* ordered Mg0.5Cd0.5Te (space group Pmc21, no. 26): GGA-PBEsol calculated largest spacing between adjacent energy levels near the Fermi level 1.483 eV, calculated energy gap between occupied and unoccupied states 1.483 eV
* AlIn5As6 (space group R3, no. 146): HSE06 hybrid DFT calculated largest spacing between adjacent energy levels near the Fermi level 0.847 eV, calculated energy gap between occupied and unoccupied states 0.847 eV
* Mg6CdZnO8 (space group Cmmm), Cu substituting for Mg (site 2 of 2), 1 in 12: HSE06 hybrid DFT (remark: doubtful) calculated largest spacing between adjacent energy levels near the Fermi level 3.010 eV
* Mo2VCsO8 (space group P-3, no. 147): vdW-DF2 calculated largest spacing between adjacent energy levels near the Fermi level 1.870 eV, calculated energy gap between occupied and unoccupied states 0.000 eV
* ordered Mg0.5Zn0.5S0.5Se0.5 (space group Cm, no. 8): DFT-LDA calculated largest spacing between adjacent energy levels near the Fermi level 1.911 eV, calculated energy gap between occupied and unoccupied states 1.911 eV
* ordered In0.5Ga0.5As0.5Sb0.5 (space group P1, no. 1), neutral As antisite on the Ga site (AsGa) (next to 3 As and 1 Sb), 32 atoms per supercell: LC-ωPBE+SOC (remark: doubtful: the result may have an error that comes from the set-up or the analysis) calculated largest spacing between adjacent energy levels near the Fermi level 3.616 eV, calculated energy gap between occupied and unoccupied states 3.616 eV
* ordered Ge0.875Si0.125 (space group P21/m, no. 11), neutral Si antisite on the Ge site (SiGe) (site 5 of 7), 64 atoms per supercell: HSEsol calculated largest spacing between adjacent energy levels near the Fermi level 0.515 eV, calculated energy gap between occupied and unoccupied states 0.515 eV
* ordered W0.8Mo0.2S1.2Te0.8, Br substitutional on S (BrS) (site 2 of 6) in a sheet, sublattice concentration 1/18: DFT-LDA (remark: doubtful) calculated largest spacing between adjacent energy levels near the Fermi level 1.129 eV
* ordered Cd0.125Zn0.875Se0.125Te0.875 (space group P1, no. 1): HISS calculated largest spacing between adjacent energy levels near the Fermi level 2.175 eV, calculated energy gap between occupied and unoccupied states 2.175 eV
* Cu2MgSiSe4 (space group Pmn21, no. 31), Sn substitutional on Se (SnSe) (site 1 of 3), 6.25% Sn-doped: HSE06 hybrid DFT calculated largest spacing between adjacent energy levels near the Fermi level 0.899 eV, calculated energy gap between occupied and unoccupied states 0.899 eV
* SnAlAgSe4 (space group I-4, no. 82): HSE06 hybrid DFT calculated largest spacing between adjacent energy levels near the Fermi level 2.154 eV, calculated energy gap between occupied and unoccupied states 2.154 eV [experiment: SnAlAgSe4 (tetragonal): band gap = 1.85 eV]
* Cd8S7Se (space group Pmm2), Cu substituting for Cd (site 2 of 6), 1 in 16: HSE12 (remark: doubtful: the run may have ended in a false, metastable or unconverged electronic or spin state) calculated largest spacing between adjacent energy levels near the Fermi level 1.689 eV, calculated energy gap between occupied and unoccupied states 0.000 eV